We ran r2SCAN on Sr3Zn3BiAs2H3 (space group #146) (pressurized to 7.5 GPa) and found that its lowest zone-centre optic mode frequency (negative when imaginary) is 79.92 cm^-1. We ran HSE06 on BaMnGa2Ge (space group #123) (+2.4% (100) biaxial strain, out-of-plane dimension fixed) and found that its lowest zone-centre optic mode frequency (negative when imaginary) is 101.0 cm^-1. We ran vdW-DF2 on B19 MoIr (space group Pmma) (+2% biaxial strain in the (001) plane, other dimensions held) (remark: doubtful: differences from other cells or methods may come from unequal k-meshes, smearings or other settings) and found that its lowest zone-centre optic mode frequency (negative when imaginary) is 28.70 cm^-1. We ran PBEsol on ScAsS3Se (space group #1) and found that its lowest zone-centre optic mode frequency (negative when imaginary) is 54.56 cm^-1. When rock-salt GaN (uniaxial [001] strain of +1%) is calculated with PBEsol, the lowest zone-centre optic mode frequency (negative when imaginary) is 183.3 cm^-1, the mean κ_lat (T = 300 K) is 8.312 W m-1 K-1, the lattice contribution to the thermal conductivity normal to the c axis at room temperature is 8.387 W m-1 K-1, the lattice thermal conductivity in the c direction at room temperature is 8.162 W m-1 K-1 and the mean phonon thermal conductivity κph at room temperature, excluding phonon-isotope scattering is 8.354 W m-1 K-1. As measured, GaN (P63mc) has a thermal conductivity of 2 W/(cm K) (single crystal, 1e+18 carriers per cm³, along c, 298 K, n-type, laser flash). As measured, unstrained GaN (P63mc) has a thermal conductivity of 2 W/(cm K) (approximate). As measured, unstrained GaN (wurtzite, P63mc) has a thermal conductivity of 215 W/(m K) (in the basal plane, low defect density, natural isotopes). When defect chalcopyrite CdAl2Se4 is calculated with PBEsol, the lowest zone-centre optic mode frequency (negative when imaginary) is 64.48 cm^-1, the average ε∞ is 6.479, the mean long-wavelength refractive index is 2.546 and the double refraction (ne − no) is -0.022. When KNa2P (space group #225) is calculated with LDA, the lowest zone-centre optic mode frequency (negative when imaginary) is 134.6 cm^-1. We ran r2SCAN on Zn5Cu4 (space group #139) (in the Au5Cu4 lattice) and found that its lowest zone-centre optic mode frequency (negative when imaginary) is 36.06 cm^-1. We ran r2SCAN on CuSn4 (space group #68) (uniaxial [010] strain of -2%) and found that its lowest zone-centre optic mode frequency (negative when imaginary) is 34.87 cm^-1. When InGa3N2As2 (space group #156) is calculated with PBEsol, the lowest zone-centre optic mode frequency (negative when imaginary) is 28.79 cm^-1. When Ba2CrTaSO5 (space group I4mm) is calculated with PBEsol (remark: not the ground state), the lowest zone-centre optic mode frequency (negative when imaginary) is 41.75 cm^-1. We ran SevenNet-0 (machine-learned potential) on Hf3NbGa2N2 (space group #156) and found that its lowest zone-centre optic mode frequency (negative when imaginary) is 39.65 cm^-1. When MgTe (space group #166) (uniaxial [11-20] strain of +2%) is calculated with vdW-DF, the lowest zone-centre optic mode frequency (negative when imaginary) is 57.50 cm^-1. When Ti3AsN2 (space group #194) is calculated with MACE-MPA-0 (machine-learned potential), the lowest zone-centre optic mode frequency (negative when imaginary) is 86.86 cm^-1. When CsLaIn2I6 (space group #146) is calculated with PBEsol, the lowest zone-centre optic mode frequency (negative when imaginary) is 19.56 cm^-1, the average ε∞ is 4.711 and the mean long-wavelength refractive index is 2.171. We ran PET-OMAD-S (machine-learned potential) on In2NP (space group #156) (pressurized to 0.5 GPa) and found that its lowest zone-centre optic mode frequency (negative when imaginary) is 29.75 cm^-1.